Simulation summary

formula & space group & case & functional & remark & result \\
\hline
m-HfO$_2$ & - & Os on the Hf site, charge +2, spin 1, about C1 symmetry, nucleus: O with 1 Os at 2.01 Å and 3 Hf at 2.19 to 2.32 Å, 2.01 Å from the atom with the most spin & HSE06 hybrid DFT & - & isotropic ¹⁷O hyperfine coupling a -3.39 MHz; axial ¹⁷O hyperfine coupling b (A∥ = a + 2b) -4.14 MHz; quadrupole coupling eQVzz/h of ¹⁷O -5.92 MHz; field-gradient asymmetry η 0.21; net spin on the atom (in its Voronoi cell) 0.065 electrons; net s spin on the atom (in its PAW sphere) 0.001 electrons \\
(101) surface of α-cristobalite SiO$_2$ with 4.9 Q³ silanols per nm² & - & reaction Ga-O-H* + SiMe3(NMe2) → Ga-O-SiMe3* + HNMe2 (next cycle's ligand exchange; following O-H* + GaMe3 → O-GaMe2* + CH4 and then O-GaMe2* + H2O → O-GaMe(OH)* + CH4 and then O-GaMe(OH)* + H2O → O-Ga(OH)2* + CH4; the grafted Ga is bonded to one O and one OH of the surface), slab area 1.63 nm² per cell & rev-vdW-DF2//r²SCAN+rVV10 & not checked against measurements; includes a rearrangement of the surface; the starting surface has a lower form & adsorption energy before reaction (negative if bound) -1.33 eV \\
beta-Ga2O3 & C2/m & Li on Ga's site, charge 0, spin 1, on the Ga site with 4 O at a mean 1.84 Å, about C1 symmetry, nucleus: Li with 4 O at 1.81 to 1.97 Å, part of the defect, 1.97 Å from the atom with the most spin & PBEsol on HSE06 geometries & - & isotropic ⁷Li hyperfine coupling a -2.56 MHz; axial ⁷Li hyperfine coupling b (A∥ = a + 2b) -0.97 MHz; quadrupole coupling eQVzz/h of ⁷Li 0.14 MHz; net spin on the atom (in its Voronoi cell) -0.006 electrons \\
AlAs & - & complex formed by C on the As site and an As vacancy, q = +2 & r2SCAN meta-GGA & - & Bader charge of Al (one atom 1.6 Å from the defect's centre) 1.99 e; Bader charge of Al (mean over 2 atoms 2.9 Å from the defect's centre) 2.06 e; Bader charge of As (one atom 3.4 Å from the defect's centre) -1.96 e; Bader charge of Al (mean over 2 atoms 3.7 Å from the defect's centre) 1.88 e; Bader charge of Al (one atom 3.9 Å from the defect's centre) 2.06 e; Bader charge of As (mean over 2 atoms 4.4 Å from the defect's centre) -1.98 e \\
dissociation of adsorbed Si$_3$H$_8$ into adsorbed SiH$_3$SiH$_2$SiH$_2$ and H on Ni/Si-terminated NiSi(111) with 6.9 preadsorbed Cl atoms per nm² & - & cell cross-section 1.16 nm^2 & optB88-vdW//rev-vdW-DF2 & the same calculation in rev-vdW-DF2 missed its lab check on clean surfaces' barriers; it binds differently on the clean surface & energy of the transition state less that on the clean surface, both relative to the gas 0.34 eV \\
bare diamond(100), with symmetric dimers (2×1) & - & Cl atom (in Cl3Si; bonded to Si; one of 3 alike) of reacted SiCl4 (split into Cl3Si (on C) and Cl (on C)), coverage 0.99 per nm² & HSE06 ΔSCF on r²SCAN+rVV10 geometries & not checked against measurements; other products may be lower & core-level Cl 2p3/2 binding-energy shift (relative to Cl bonded to Si in gaseous SiCl4) -1.49 eV \\
amorphous In-Ga-Zn oxide (In:Ga:Zn = 3:2:1) & - & Ga atom (neighbours O at 1.80, 1.82, 1.88 and 1.95 Å; nearest metal In at 2.98 Å; 2.46 Å from the defect) at interstitial H (charge +1; as a hydroxyl; nearest metals Ga at 2.5 Å, In at 2.6 Å, In at 2.7 Å, In at 2.8 Å and In at 2.8 Å) & HSE06 ΔSCF on r²SCAN geometries & not checked against measurements; a learned potential made the glass; without the cell's charged background, about 0.2 eV higher per unit of positive charge & core-level Ga 2p binding-energy shift (relative to its element's mean in the defect-free film) 0.35 eV \\
Ge & - & C–vacancy pair, at the measured lattice, charge -2, spin 1, about Cs symmetry, nucleus: Ge with 3 Ge at 2.49 to 2.52 Å, 4.19 Å from the atom with the most spin, mean of 2 alike & r²SCAN on HSE06 geometries & the isotropic part lacks core polarization & isotropic ⁷³Ge hyperfine coupling a -86.2 MHz; axial ⁷³Ge hyperfine coupling b (A∥ = a + 2b) -3.39 MHz \\
interstitial H near the interface of ZrO2/SiO2 on Si(001) & - & 1.0 Å into the amorphous ZrO2 from interface 3, the second interface of SiO2 with ZrO2, bonded to 1 O at charge +1, bonded to 2 Zr at charge -1 & r2SCAN meta-GGA & one site in one model; one charge is only metastable; the H stays a proton, with its electrons on the stack's own atoms; not converged with the cell's size; its depth differs with its charge; the same calculation in HSE06 missed its lab check & transition level above valence band of Si (0/-1) -1.30 eV \\
adsorbed aluminum cluster of 2 atoms on clean RuAl(110) & - & most stable structure located, not reacted with the substrate & RPBE & the same calculation in r2SCAN+rVV10 missed its lab check & binding energy per atom against isolated adatoms (positive if bound) 0.03 eV; energy to detach one atom as an isolated adatom 0.05 eV; energy per atom relative to the bulk metal -0.64 eV; binding energy per atom against free atoms (positive if bound) 3.80 eV \\
reaction Ru(C2H5)Cp(CO)2* → Ru(C2H5)(CO)2* + (Cp)* on Ru(10-15) precovered with 4.1 C2H5 per nm² & - & cell cross-section 1.69 nm^2 & optB88-vdW//rev-vdW-DF2 & the same calculation in rev-vdW-DF2 missed its lab check on clean surfaces' barriers; the barrier may be far too high, as the path may not begin at the reactant's lowest pose; the saddle has no imaginary mode on a rigid slab; any barrier to entering the layer is left out; DFT didn't follow the whole path & energy of the transition state relative to the gas-phase reactant -0.97 eV \\
amorphous oxide of In and Ga in the atomic ratio 1:2 & - & O atom (neighbours Ga at 1.81 Å (which has 4 O), Ga at 1.87 Å (6 O), Ga at 1.93 Å (5 O)), defect-free, melt-quenched sample 2, broadened by 1 eV, energy scale aligned to the experimental peak of ZnO & r²SCAN with half a core hole & not checked against measurements; a learned potential made the glass & peak cross-section of the O K-edge absorption (1st of 4 peaks) 1.16 Mb; peak cross-section of the O K-edge absorption (2nd of 4 peaks) 0.99 Mb; peak cross-section of the O K-edge absorption (3rd of 4 peaks) 0.89 Mb; peak cross-section of the O K-edge absorption (4th of 4 peaks) 0.75 Mb \\